* ordered Sn0.25Si0.25Ge0.5 (Cm), Cm configuration, 44% heteroatomic pairs: GFN1-xTB (tight binding) energy relative to the Cm ordering with 61% unlike pairs 22.71 meV atom⁻¹
* ordered Cd0.5Zn0.5O (R3m): PET-OMAD-S (machine-learned potential) energy relative to the Cm ordering with 61% unlike pairs 26.73 meV atom⁻¹
* ordered In0.5Ga0.5As (Cm), Cm configuration, 44% heteroatomic pairs: PW91 (remark: doubtful: it includes the strain energy of another functional's geometry) energy relative to the Cm ordering with 61% unlike pairs 9.332 meV atom⁻¹